According to HSE06 (relaxed in HSE06), N on O's site in amorphous In-Zn oxide (In:Zn = 1:2) (at an O site originally bonded to Zn at 2.00 Å, In at 2.08 Å, Zn at 2.09 Å, In at 2.09 Å, Fermi level at the conduction band minimum, against ½N2 and ½O2) (remark: a learned potential made the glass; not checked against measurements, and a related check on crystals missed; one site in one model; may include the glass's own relaxation; includes a lasting rearrangement of the glass) has a charged-state formation energy (q = 0) of 4.65 eV.
According to optB88-vdW//rev-vdW-DF2, the reaction SiCl2F2* → SiCl2F* + F* on Si-terminated TaSi2(10-12) (remark: the same calculation in rev-vdW-DF2 missed its lab check; the saddle is mainly another motion than the bond's breaking) has a transition-state energy relative to the adsorbed reactant of 0.71 eV and a TS energy vs. gas-phase reactant of 0.28 eV.
According to r2SCAN on r2SCAN+rVV10 geometries, the reaction Si-O + HF → Si-F + H-O of one molecule with one Si-O bond in amorphous SiOCN with 11% H (modelled as Si40O40N18C10H14) (at one 1.63 Å bond picked for a low transition state, with the attacked Si bonded to 4 O, and the leaving O to 2 Si at an angle of 144° to the bond) (remark: not checked against measurements; the glass is a bond-switching model) has an initial-state energy (molecule next to the bond) referenced to the free gas and the bare glass of -0.45 eV.
At the r2SCAN level, InP (No. 216) (in tension along [110], other stresses relaxed) shows a [001] lateral strain at a longitudinal tensile strain of 15% of -9.4 %, a [001] lateral strain at a longitudinal tensile strain of 17.5% of -11.2 %, a [001] lateral strain at a longitudinal tensile strain of 20% of -13.2 %, a [001] lateral strain at a longitudinal tensile strain of 22.5% of -15.2 %, a [001] lateral strain at a longitudinal tensile strain of 24.1% of -16.8 % and a [001] lateral strain at a longitudinal tensile strain of 25% of -17.9 %.
At the PBEsol level, the antipolar Pbca phase of Hf0.5Zr0.5O2 with Y substituted on 12.5% of the cation sites and 3.12% of the O sites vacant for charge compensation (stress-free, one quasi-random Hf14Zr14Y4O62 cell) shows a shortest cell edge in the pseudocubic setting of 5.056 Å, an intermediate pseudocubic lattice parameter of 5.118 Å and a longest edge of the pseudocubic cell of 5.248 Å.
At the r2SCAN+rVV10 level, a free-standing (101) film of 8 cation layers cut from polar orthorhombic (Pca21) ZrO2 (polar axis c, bare) (remark: not checked against measurements; it may have no barrier to the lower form; only metastable) shows an average bond length d_avg in cation layer 1 counted from the face on the positive side of the polarization of 2.038 Å, an average bond length d_avg in cation layer 2 counted from the face on the positive side of the polarization of 2.131 Å, an average bond length d_avg in cation layer 3 counted from the face on the positive side of the polarization of 2.131 Å, an average bond length d_avg in cation layer 4 counted from the face on the positive side of the polarization of 2.129 Å, an average bond length d_avg in cation layer 5 counted from the face on the positive side of the polarization of 2.135 Å and an average bond length d_avg in cation layer 6 counted from the face on the positive side of the polarization of 2.144 Å.
According to HSE06-D3//r2SCAN+rVV10, 3-hexyne adsorbed on amorphous SiO2 with 4.1 Si-CH3 per nm² (coverage 0.69 per nm², reacted: C7H13 (with CH3 from the surface, on Si)) (remark: not checked against measurements; one small patch, and a learned potential made the glass; other products may be lower) has a ΔE_ads, reactive, from the gas phase (exothermic < 0) of -1.69 eV.
According to r2SCAN-D4/SMD//B3LYP-D4, the aqueous cleavage of the Si-O bond of Si(OH)3-OSiH3 (a cluster model of SiO2) by water (helped by acetic acid) (3 further explicit waters, etchant at 1 mol/L, associative path) (remark: this method missed its lab check) has a Gibbs free energy of the fourth transition state (Si-O bond cleavage) relative to the separated reactants at 25 °C of 71.4 kJ/mol and a ΔG of the product complex vs. separated reactants (25 °C) of 20.5 kJ/mol.
According to DD-RSH-CAM, the sodium interstitial in GaAs has a Na–Ga nearest-neighbour bond length for charge +1 of 2.63 Å.
According to r2SCAN, Ge on N's site in wurtzite AlN (P63mc) (in its lowest form at each charge) (remark: not checked against measurements) has a trap level Et − Ev (1+/0) of 1.80 eV, a dε(+1/0)/dP, referenced to the VBM of 8 meV/GPa and a pressure coefficient of the (+1/0) transition level relative to the conduction band, as depth below the CBM of 34 meV/GPa.
At the rev-vdW-DF2 level, H2O adsorbed on Ir(211) (remark: this method missed its lab check) shows an adsorption energy E_ads (negative = bound) of -0.72 eV.
According to r2SCAN, LiRhSn4 (No. 140) (r2SCAN structure) has a (ρ₀λ)_a, constant mean free path of 56.0 ×10⁻¹⁶ Ω m², a ρλ along the c axis at constant λ of 18.5 ×10⁻¹⁶ Ω m² and a ρ×λ figure of merit (constant mean free path, from the isotropic average of the conductivity tensor) of 33.4 ×10⁻¹⁶ Ω m².
At the scalar-relativistic r2SCAN level, a free pair of neutral hydrogen and osmium atoms (lowest electronic state found, classical scattering by the repulsive part of the potential, Os striking H at rest, by laboratory energy) (remark: not checked against measurements) shows a nuclear stopping cross-section εn at an incident energy of 18972 eV of 235 eV Å², a nuclear stopping cross-section εn at an incident energy of 56916 eV of 352 eV Å², a nuclear stopping cross-section εn at an incident energy of 189720 eV of 456 eV Å² and a nuclear stopping cross-section εn at an incident energy of 569161 eV of 506 eV Å².
According to dielectric-dependent range-separated hybrid r2SCAN, iron interstitial embedded in the layer of an unsupported 2H-MoSe2 monolayer has a preferred charge state when the Fermi level lies at the middle of the band gap of 1 e, a stable charge state, max. of 1 e and a lowest accessible stable charge state q of -1 e.
According to r2SCAN, Al at the Σ7(321)[-111] symmetric tilt GB in bcc Mo (substituting for Mo, 5.38 solute atoms per nm²) (remark: the solute changed the boundary's structure) has a nearest-neighbor Al-Mo distance (shortest) of 2.51 Å, a shortest aluminum-aluminum distance of 2.73 Å and a GB expansion along the plane normal, referenced to the clean GB of -0.13 Å.
At the ωB97M-V//ωB97X-D3(BJ) level, the reaction SnCl2(OH2)⁺(g) → SnCl2(g) + H2O⁺(g) (remark: not checked against measurements) shows an E_diss at 0 K of 4.01 eV.